the monoclinic Cr2MnAg2Se6 (13-1) surface (C2/m, no. 12) (outermost layer AgSe3, subsurface MnCr2) was studied in r2SCAN, where its change in distance of the outermost Ag atoms from the slab midplane on relaxation equals -1.17 Å and its change in distance of the outermost Se atoms from the slab midplane on relaxation equals 0.35 Å.
Within r2SCAN, the orthorhombic NbTaB (110) surface (Cmcm, no. 63) (outermost layer Nb, subsurface Ta) is found to have a change in distance of the outermost Nb atoms from the slab midplane on relaxation of -0.21 Å.
The (0001) surface of Pt2Te3 (R-3m) (ending in Te over Pt, Te, Te and Pt) was studied in r²SCAN+rVV10, where its change in distance of the outermost Te atoms from the slab midplane on relaxation equals 0.06 Å.
the orthorhombic Tl5Th3 (110) surface (Cmcm, no. 63) (outermost layer Tl, subsurface Tl and 2 Th) was studied in r2SCAN, where its change in distance of the outermost Tl atoms from the slab midplane on relaxation equals 0.01 Å.
Within r2SCAN, the B2 AgMg (110) surface (Pm-3m, no. 221) (outermost layer AgMg, subsurface AgMg) is found to have a change in distance of the outermost Mg atoms from the slab midplane on relaxation of 0.06 Å and a change in distance of the outermost Ag atoms from the slab midplane on relaxation of -0.14 Å.
the monoclinic TaTi5O12 (010) surface (C2/m, no. 12) (outermost layer 3 O, subsurface Ti5TaO6) was studied in r2SCAN, where its change in distance of the outermost O atoms from the slab midplane on relaxation equals 0.06 Å.
the tetragonal PtRuY2 (100) surface (P4/mmm, no. 123) (outermost layer half a plane of RuPt, subsurface 2 Y) was studied in r2SCAN, where its change in distance of the outermost Ru atoms from the slab midplane on relaxation equals -0.53 Å and its change in distance of the outermost Pt atoms from the slab midplane on relaxation equals -0.20 Å.
The (10-10) surface of CaGa2As2 (P63/mmc) (ending in Ga (out of GaAs) over As (out of GaAs) and Ca) was studied in r2SCAN, where its change in distance of the outermost Ga atoms from the slab midplane on relaxation equals -0.70 Å.